Q: What does r²SCAN give for LuCs3Br6 [Fm-3m, no. 225] (at 1.5 GPa)?
A: The volume is 42 Å³/atom.